When tetragonal LaRu₄Ge₆ [#121] is calculated with r2SCAN meta-GGA, the nearest neighbours (Ru–Ge) is 2.39 Å and the nearest neighbours (La–Ru) is 3.16 Å.
When monoclinic Hg₂Tl₆Se₂S [#12] is calculated with r²SCAN+rVV10, the nearest neighbours (Tl–S) is 2.90 Å, the nearest neighbours (Tl–Se) is 3.02 Å and the nearest neighbours (Hg–Tl) is 3.16 Å.
We ran r²SCAN+rVV10 on C12H9N3O2S [P-1] and found that its nearest neighbours (H–N) is 1.07 Å, its nearest neighbours (C–H) is 1.08 Å, its nearest neighbours (C–N) is 1.29 Å, its nearest neighbours (C–O) is 1.36 Å, its nearest neighbours (C–C) is 1.37 Å and its nearest neighbours (C–S) is 1.65 Å.
When CaY2Ge4O12 [Cmme] is calculated with r2SCAN meta-GGA, the nearest neighbours (Ge–O) is 1.71 Å, the nearest neighbours (Y–O) is 2.20 Å and the nearest neighbours (Ca–O) is 2.27 Å.
When Cu3RhF9 [Cc] is calculated with r2SCAN meta-GGA, the nearest neighbours (Cu–F) is 1.81 Å and the nearest neighbours (Rh–F) is 1.93 Å.
We ran r2SCAN meta-GGA on rhombohedral YO (yttrium monoxide) [#166] and found that its nearest neighbours (Y–O) is 2.19 Å.
We ran r2SCAN meta-GGA on hexagonal MgHf₂Al₃ [#194] and found that its nearest neighbours (Al–Al) is 2.58 Å, its nearest neighbours (Mg–Al) is 2.70 Å and its nearest neighbours (Hf–Al) is 3.11 Å.
When C6H8F12N4Ta2 [P21/c] is calculated with r²SCAN+rVV10, the nearest neighbours (N–H) is 1.02 Å, the nearest neighbours (C–H) is 1.08 Å, the nearest neighbours (C–C) is 1.40 Å, the nearest neighbours (H–F) is 1.73 Å and the nearest neighbours (Ta–F) is 1.89 Å.
When Cs2Rb3TlCl6 [C2/m] is calculated with r²SCAN+rVV10, the nearest neighbours (Rb–Cl) is 3.23 Å, the nearest neighbours (Tl–Cl) is 3.27 Å and the nearest neighbours (Cs–Cl) is 3.38 Å.
We ran r²SCAN+rVV10 on monoclinic C₁₁H₁₀AgN₃O₃ [#13] and found that its nearest neighbours (C–H) is 1.08 Å, its nearest neighbours (O–N) is 1.25 Å, its nearest neighbours (C–N) is 1.34 Å and its nearest neighbours (Ag–N) is 2.20 Å.
We ran r2SCAN meta-GGA on trigonal Ba₃LaSn₂O₉ [#164] and found that its nearest neighbours (Sn–O) is 2.02 Å, its nearest neighbours (La–O) is 2.32 Å and its nearest neighbours (Ba–O) is 2.97 Å.
We ran r²SCAN+rVV10 on orthorhombic RbLaHgS₃ [#63] and found that its nearest neighbours (Hg–S) is 2.48 Å, its nearest neighbours (La–S) is 2.91 Å and its nearest neighbours (Rb–S) is 3.33 Å.
When orthorhombic Ba₃Au₂Sn₇ [#65] is calculated with r2SCAN meta-GGA, the nearest neighbours (Au–Sn) is 2.72 Å and the nearest neighbours (Ba–Sn) is 3.48 Å.
We ran r²SCAN+rVV10 on tetragonal Hg₂AuInS₄ [#121] and found that its nearest neighbours (In–S) is 2.48 Å, its nearest neighbours (Au–S) is 2.49 Å and its nearest neighbours (Hg–S) is 2.56 Å.
When orthorhombic VMoB₄ [#71] is calculated with r2SCAN meta-GGA, the nearest neighbours (B–B) is 1.74 Å, the nearest neighbours (Mo–B) is 2.33 Å and the nearest neighbours (V–B) is 2.33 Å.
When FeRhIrAl [F-43m] is calculated with r2SCAN meta-GGA, the nearest neighbours (Fe–Ir) is 2.59 Å, the nearest neighbours (Fe–Rh) is 2.59 Å and the nearest neighbours (Rh–Al) is 2.59 Å.
We ran r²SCAN+rVV10 on CsInGa2I8 [R-3] and found that its nearest neighbours (Ga–I) is 2.55 Å, its nearest neighbours (In–I) is 3.44 Å and its nearest neighbours (Cs–I) is 4.04 Å.
We ran r2SCAN meta-GGA on orthorhombic Ca₄AlSn₈ [#25] and found that its nearest neighbours (Al–Sn) is 2.63 Å, its nearest neighbours (Sn–Sn) is 2.92 Å and its nearest neighbours (Ca–Sn) is 3.22 Å.
When triclinic FrCuCl₆ [#2] is calculated with r²SCAN+rVV10, the nearest neighbours (Cl–Cl) is 2.07 Å, the nearest neighbours (Cu–Cl) is 2.16 Å and the nearest neighbours (Fr–Cl) is 3.52 Å.
We ran r²SCAN+U+rVV10 on triclinic KCu₂OsBr₈ [#2] and found that its nearest neighbours (Cu–Br) is 2.37 Å, its nearest neighbours (Os–Br) is 2.45 Å and its nearest neighbours (K–Br) is 3.30 Å.
We ran r²SCAN+rVV10 on triclinic C₁₃H₁₆N₂O₆S [#1] and found that its nearest neighbours (H–O) is 1.01 Å, its nearest neighbours (C–H) is 1.08 Å, its nearest neighbours (O–N) is 1.22 Å, its nearest neighbours (C–O) is 1.23 Å, its nearest neighbours (C–C) is 1.39 Å and its nearest neighbours (O–S) is 1.44 Å.
We ran r2SCAN meta-GGA on Hf2FeSi2 [P4/mbm] and found that its nearest neighbours (Si–Si) is 2.36 Å, its nearest neighbours (Fe–Si) is 2.48 Å and its nearest neighbours (Hf–Si) is 2.63 Å.
We ran r2SCAN meta-GGA on orthorhombic Na₃Yb₂(BO₃)₃ [#38] and found that its nearest neighbours (B–O) is 1.35 Å, its nearest neighbours (Na–O) is 2.25 Å and its nearest neighbours (Yb–O) is 2.29 Å.
When TmMn6Sn6 [P6/mmm] is calculated with r2SCAN meta-GGA, the nearest neighbours (Mn–Sn) is 2.76 Å and the nearest neighbours (Tm–Sn) is 3.06 Å.
We ran r2SCAN meta-GGA on rhombohedral AgTaO₃ (silver tantalate) [#148] and found that its nearest neighbours (Ta–O) is 1.92 Å and its nearest neighbours (Ag–O) is 2.41 Å.
We ran r2SCAN meta-GGA on orthorhombic Nb₂Zn₃Ga₃ [#47] and found that its nearest neighbours (Zn–Ga) is 2.72 Å and its nearest neighbours (Nb–Ga) is 2.75 Å.
We ran r2SCAN meta-GGA on orthorhombic Ba₂AuIn₂ [#38] and found that its nearest neighbours (Au–In) is 2.88 Å, its nearest neighbours (Ba–Au) is 3.50 Å and its nearest neighbours (Ba–In) is 3.52 Å.
We ran r²SCAN+rVV10 on triclinic C₈H₁₂O₅ [#2] and found that its nearest neighbours (H–O) is 1.01 Å, its nearest neighbours (C–H) is 1.08 Å, its nearest neighbours (C–O) is 1.24 Å and its nearest neighbours (C–C) is 1.33 Å.
When orthorhombic Ni₂Pt [#71] is calculated with r2SCAN meta-GGA, the nearest neighbours (Ni–Ni) is 2.55 Å and the nearest neighbours (Ni–Pt) is 2.56 Å.
We ran r2SCAN meta-GGA on tetragonal CaZn₂Sn₂ [#129] and found that its nearest neighbours (Zn–Sn) is 2.56 Å and its nearest neighbours (Ca–Sn) is 3.43 Å.
When monoclinic Tl₃Sb₂AsTe₆ [#12] is calculated with r²SCAN+rVV10, the nearest neighbours (As–Te) is 2.93 Å, the nearest neighbours (Sb–Te) is 3.07 Å and the nearest neighbours (Tl–Te) is 3.33 Å.
When monoclinic FeNi₂Pd₈ [#12] is calculated with r2SCAN meta-GGA, the nearest neighbours (Ni–Pd) is 2.63 Å and the nearest neighbours (Fe–Pd) is 2.65 Å.